First-principles data

[PBE0-D3(BJ)//ωB97X-D3(BJ)] the gas-phase ion-pair formation e⁻ + CrOCl3 → CrOCl2⁺ + Cl⁻ + e⁻ (remark: not checked against measurements): thermochemical threshold energy at 0 K = 9.19 eV
[ωB97M-V//ωB97X-D3(BJ)] gas-phase dissociative electron attachment e⁻ + SnH3(OiPr) → SnH2(OiPr) + H⁻ (remark: not checked against measurements): thermochemical threshold energy at 0 K = 2.35 eV
[ωB97M-V//ωB97X-D3(BJ)] gas-phase dissociative ionization e⁻ + AlH(nBu) → Al(nBu)⁺ + H + 2 e⁻ (remark: not checked against measurements): thermochemical threshold energy at 0 K = 9.07 eV
[B2GP-PLYP-D3(BJ)//ωB97X-D3(BJ)] ionizing electron–CH₂CHO collision in the gas phase that yields the HCO cation, a neutral CH₂ fragment and 2 free electrons, parent molecule: vinoxy radical (remark: not checked against measurements): thermochemical threshold energy at 0 K = 12.31 eV
[CCSD(T)//ωB97X-D3(BJ)] gas-phase ion-pair formation e⁻ + SnH3(OiPr) → SnH3⁻ + OiPr⁺ (rearranged) + e⁻ (remark: not checked against measurements): thermochemical threshold energy at 0 K = 7.22 eV
[ωB97M-V//ωB97X-D3(BJ)] gas-phase dissociative ionization e⁻ + RhCp(CO)(NMe3) → RhCp(NMe3)⁺ + CO + 2 e⁻ (remark: not checked against measurements): thermochemical threshold energy at 0 K = 7.51 eV
[ωB97M-V//ωB97X-D3(BJ)] the gas-phase dissociative ionization e⁻ + ZnMe(CH2Ph) → Zn(CH2Ph)⁺ + CH3 + 2 e⁻ (remark: not checked against measurements): thermochemical threshold energy at 0 K = 9.90 eV
[CCSD(T)//ωB97X-D3(BJ)] gas-phase dissociative electron attachment e⁻ + B(vinyl)2 → B(vinyl)⁻ + C2H3 (remark: not checked against measurements): thermochemical threshold energy at 0 K = 3.29 eV
[r2SCAN-D4//ωB97X-D3(BJ)] gas-phase dissociative electron attachment e⁻ + GaCl3(py) → GaCl2(py)⁻ (as loosely held pieces) + Cl, py: pyridine (remark: not checked against measurements): thermochemical threshold energy at 0 K = 2.20 eV
[ωB97M-V//ωB97X-D3(BJ)] dissociative attachment of a free electron to C₆F₁₄ (gas phase, products CF₃CF₂CFCF₂CF₂CF₃⁻ and F), parent molecule: perfluorohexane (remark: not checked against measurements): thermochemical threshold energy at 0 K = 1.96 eV
[r2SCAN-D4//ωB97X-D3(BJ)] the gas-phase dissociative electron attachment e⁻ + InH(OtBu) → InH + OtBu⁻ (remark: not checked against measurements): thermochemical threshold energy at 0 K = 0.30 eV
[CCSD(T)//ωB97X-D3(BJ)] electron-impact fragmentation of SnCl(NH₂)₃ gas into the positive ion SnCl(NH₂)₂⁺ and the negative ion NH₂⁻ (remark: not checked against measurements): thermochemical threshold energy at 0 K = 9.72 eV
[B2GP-PLYP-D3(BJ)//ωB97X-D3(BJ)] ionizing electron–Fe(C₂H₄)(CO)₃ collision in the gas phase that yields the Fe(C₂H₄)(CO)₂ cation, a neutral CO fragment and 2 free electrons (remark: not checked against measurements; a ground state's spin is unsure; spin-contaminated): thermochemical threshold energy at 0 K = 7.84 eV
[B2GP-PLYP-D3(BJ)//ωB97X-D3(BJ)] Sc⁺ + F⁻ ion-pair channel in gas-phase electron–ScF collisions (remark: not checked against measurements): thermochemical threshold energy at 0 K = 9.24 eV
[r2SCAN-D4//ωB97X-D3(BJ)] the gas-phase dissociative ionization e⁻ + CCl2I → CClI + Cl⁺ + 2 e⁻ (remark: not checked against measurements): thermochemical threshold energy at 0 K = 16.18 eV
[CCSD(T)//ωB97X-D3(BJ)] gas-phase dissociative ionization e⁻ + SiMe3Et → SiMe2Et⁺ + CH3 + 2 e⁻ (remark: not checked against measurements): thermochemical threshold energy at 0 K = 10.11 eV